- BaCaAg2P2 [P-3m1]: r2SCAN ΔE(VB1–VB2) 0.00 eV
- In3SbS6 [P21/m]: r²SCAN+rVV10 ΔE(VB1–VB2) 0.06 eV
- TlPbO(AsO$_4$) [C2/c]: r2SCAN ΔE(VB1–VB2) 0.00 eV
- Sr$_2$SiO$_4$ [P2$_1$/m]: r2SCAN ΔE(VB1–VB2) 0.24 eV
- BiScSe$_3$ [R3m]: r²SCAN+rVV10 ΔE(VB1–VB2) 0.60 eV
- Sr(SCN)$_2$ [C2/c]: r2SCAN ΔE(VB1–VB2) 0.00 eV
- C$_{15}$H$_{24}$N$_2$O$_4$ [P1]: r²SCAN+rVV10 ΔE(VB1–VB2) 0.23 eV
- Mg2CdO3 [P-3m1]: r2SCAN ΔE(VB1–VB2) 0.00 eV
- RbBaPaO$_4$ [I4mm]: r2SCAN ΔE(VB1–VB2) 0.19 eV
- GaAl(PO4)2 [C2]: r2SCAN ΔE(VB1–VB2) 0.11 eV
- Na$_5$AlO$_4$ [Pbca]: r2SCAN ΔE(VB1–VB2) 0.00 eV
- LiCeBiS$_4$ [Imma]: r²SCAN+rVV10 ΔE(VB1–VB2) 0.01 eV
- Cs2LiScAs2 [Ibam]: r²SCAN+rVV10 ΔE(VB1–VB2) 0.64 eV
- K$_2$Ta$_3$Cl$_9$ [C2/m]: r²SCAN+rVV10 ΔE(VB1–VB2) 1.02 eV
- Li$_3$TaO$_4$ [P2/c]: r2SCAN ΔE(VB1–VB2) 0.03 eV
- Nd4N2Te3 [Pnma]: r²SCAN+rVV10 ΔE(VB1–VB2) 0.00 eV
- Cs2TiOF4 [Cmcm]: r2SCAN ΔE(VB1–VB2) 0.00 eV
- AlPaGeO₆ [P3̄1c]: r2SCAN ΔE(VB1–VB2) 0.22 eV
- Fr4TlF5 [I4]: r2SCAN ΔE(VB1–VB2) 0.99 eV
- SnGeO$_3$ [R-3]: r2SCAN ΔE(VB1–VB2) 0.82 eV
- Rb$_2$CdP$_2$Se$_6$ [P2$_1$/c]: r²SCAN+rVV10 ΔE(VB1–VB2) 0.04 eV
- Sr2LaTaO6 [P21/c]: r2SCAN ΔE(VB1–VB2) 0.00 eV
- RbBe$_2$B$_2$O$_4$(BO$_3$) [Pmn2$_1$]: r2SCAN ΔE(VB1–VB2) 0.00 eV
- K5PdO2I [P4/mmm]: r²SCAN+rVV10 ΔE(VB1–VB2) 0.00 eV